Calculated properties

underdense amorphous InGaZnO4 of density 5.24 g/cm³, O atom (neighbours Zn at 1.82 Å (which has 3 O), Ga at 1.88 Å (4 O), Zn at 1.90 Å (4 O); 2.99 Å from the defect) at an O vacancy (charge 0; the missing O was bonded to 2 Ga and 1 Zn; nearest metals Ga at 1.6 Å, Ga at 1.7 Å, Zn at 2.6 Å, Ga at 3.3 Å and Zn at 3.5 Å); r²SCAN with half a core hole (remark: such values missed their lab check; a learned potential made the glass); shift of the onset of the O K-edge absorption (relative to the same atom without the defect) -0.86 eV; shift of the centroid of the O K-edge absorption (relative to the same atom without the defect) 0.07 eV
Al (aluminium) (space group Fm-3m), V substituting for Al at the unstable stacking fault for 1/6[11-2] slip on (111); PBEsol on r²SCAN geometries (remark: not checked against measurements; this method finds another magnetic state); segregation energy (on the site nearest the fault plane, negative if bound) 0.149 eV; segregation energy (on the lowest site near the fault, negative if bound) 0.010 eV
clean Ru(0001), inhibitor layer of ethanethiol (bound by EtSH → C2H5S* + ½ H2), 1.57 nm² surface unit cell; optB88-vdW//r²SCAN+rVV10 (remark: r2SCAN+rVV10 missed its lab check on layers' densities and losses); saturation coverage (until sites run out or further molecules gain over 1.9 eV less than the first) 6.3 molecules per nm²
the gas-phase reaction Si(NMe2)3(dmae) → Si(NMe2)3 + dmae, dmae: 2-dimethylaminoethoxo; ωB97M-V//PBE0-D3(BJ) (remark: not checked against measurements); bond dissociation enthalpy at 298 K 510.4 kJ/mol; Gibbs energy of reaction at 298 K and 1 bar 443 kJ/mol; Gibbs energy of reaction at 500 K and 1 bar 395 kJ/mol; Gibbs energy of reaction at 700 K and 1 bar 347 kJ/mol